Simulation summary

Q: What does r²SCAN molecular dynamics give for the Sb PKA in Sb2Te3 (tetradymite, 6 Te neighbours, 140 atoms, 0 K, r2SCAN+rVV10 lattice, kick direction [-0.38 -0.62 1 0.15], 31° off the nearest bond, impact parameter 1.5 Å at the Te atom 2.6 Å downstream) (remark: not checked against measurements; from the kinematics of one head-on collision with a free atom)?
A: The minimum H ion energy to give the threshold recoil (for any lasting damage) is 222 eV, the minimum He ion energy to give the threshold recoil (for any lasting damage) is 58.7 eV, the minimum B ion energy to give the threshold recoil (for any lasting damage) is 24.2 eV, the minimum F ion energy to give the threshold recoil (for any lasting damage) is 15.5 eV, the minimum Ar ion energy to give the threshold recoil (for any lasting damage) is 9.73 eV and the minimum As ion energy to give the threshold recoil (for any lasting damage) is 7.68 eV.